Task: estimate the DFT (r2SCAN) result for a (10-10)-oriented surface of CaGe4O9 [P321] (remark: perhaps lowered by a distortion).
Answer: E_surf 1.00 J m-2

Q: What does DFT (r2SCAN) give for a (-131)-oriented surface of Na2CaMo6Se8 [P1] (remark: may be polar)?
A: The E_surf is 0.52 J m-2.

Task: estimate the DFT (r2SCAN) result for a (11-20)-oriented surface of ThPdIn [P-62m].
Answer: E_surf 1.38 J m-2

Task: estimate the DFT (r2SCAN) result for a (21-32)-oriented surface of CaCu5-type YCo5.
Answer: E_surf 2.10 J m-2

Q: What does DFT (r2SCAN) give for a (11-20)-oriented surface of Mg3Pt [P6_3/mmc]?
A: The E_surf is 1.02 J m-2.

Task: estimate the r2SCAN+rVV10 result for a (10-1)-oriented surface of SrPb2S3 [C2/m].
Answer: E_surf 0.41 J m-2

Q: What does DFT (r2SCAN) give for the (010) surface of RuSi [Pnma]?
A: The E_surf is 2.24 J m-2.

Task: estimate the r2SCAN+rVV10 result for a (0001)-oriented surface of Mo3NH3 [R-3m] (alternative slab cut) (remark: perhaps lowered by a distortion).
Answer: E_surf 0.28 J m-2

Q: What does r2SCAN+rVV10 give for the (211) surface of Rh3In3Bi4 [Im-3m]?
A: The E_surf is 0.66 J m-2.

Task: estimate the DFT (r2SCAN) result for the (10-13) surface of BaPdAs [P63/mmc].
Answer: E_surf 0.79 J m-2

Q: What does DFT (r2SCAN) give for a (010)-oriented surface of Li2Mo3Se4 [P-1]?
A: The E_surf is 0.48 J m-2.

Q: What does DFT (r2SCAN) give for the (001) surface of MgRhIr2AlGe [Pnma]?
A: The E_surf is 1.16 J m-2.

Q: What does DFT (r2SCAN) give for a (320)-oriented surface of Sc5Pt2In4 [Pbam]?
A: The E_surf is 1.43 J m-2.

Task: estimate the DFT (r2SCAN) result for a (10-1)-oriented surface of Ca2Rh3Ir3B4 [P2/m].
Answer: E_surf 2.17 J m-2

Q: What does DFT (r2SCAN) give for the (211) surface of TiSb2 [I4/mcm]?
A: The E_surf is 0.95 J m-2.

Q: What does r2SCAN+rVV10 give for a (10-11)-oriented surface of LaAg3Sb2S6 [R3] (remark: may be polar)?
A: The E_surf is 0.60 J m-2.

Task: estimate the DFT (r2SCAN) result for the (001) surface of Mg4MnTaN6 [Cm].
Answer: E_surf 1.58 J m-2

Q: What does r2SCAN+rVV10 give for a (40-3)-oriented surface of Tl3CdICl4 [C2/m]?
A: The E_surf is 0.23 J m-2.

Task: estimate the DFT (PBEsol) result for a (10-10)-oriented surface of AuMoN2 [P6_3/mmc].
Answer: E_surf 2.12 J m-2

Q: What does DFT (r2SCAN) give for a (310)-oriented surface of Na2Sn2W3O12 [I2_13] (remark: perhaps lowered by a distortion)?
A: The E_surf is 0.34 J m-2.

Q: What does DFT (r2SCAN) give for a (211)-oriented surface of eulytine (Bi4Si3O12)?
A: The E_surf is 0.96 J m-2.

Task: estimate the DFT (r2SCAN) result for a (11-22)-oriented surface of Ga23Si2As12P11 [P3m1].
Answer: E_surf 0.95 J m-2

Q: What does DFT (r2SCAN) give for a (100)-oriented surface of TiTa2O6 [P4_2/mnm]?
A: The E_surf is 1.05 J m-2.

Q: What does DFT (r2SCAN) give for the (101) surface of Ca2As2O7 [P-1]?
A: The E_surf is 0.65 J m-2.

Task: estimate the DFT (r2SCAN) result for a (0001)-oriented surface of Co3Ni2AuTe2 [P3m1].
Answer: E_surf 0.07 J m-2

Task: estimate the DFT (r2SCAN) result for a (10-13)-oriented surface of CaZn2Sb2 [P-3m1].
Answer: E_surf 0.48 J m-2

Task: estimate the DFT (r2SCAN) result for a (01-12)-oriented surface of Lu27In7ZrN35 [P3].
Answer: E_surf 1.96 J m-2

Task: estimate the r2SCAN+U+rVV10 result for a (310)-oriented surface of Fe2Cr4O15 [C2] (remark: perhaps lowered by a distortion).
Answer: E_surf 0.52 J m-2

Q: What does DFT (r2SCAN) give for the (113) surface of MgHfPt5 [P4/mmm]?
A: The E_surf is 1.54 J m-2.

Task: estimate the DFT (r2SCAN) result for the (100) surface of Zn2NCl [Pna21].
Answer: E_surf 0.73 J m-2

Task: estimate the DFT (r2SCAN) result for the (2-1-12) surface of Ca2Hf7O16 [P-31c].
Answer: E_surf 1.02 J m-2

Task: estimate the DFT (r2SCAN) result for a (331)-oriented surface of K2LiGdH6 [Fm-3m] (remark: perhaps lowered by a distortion).
Answer: E_surf 0.35 J m-2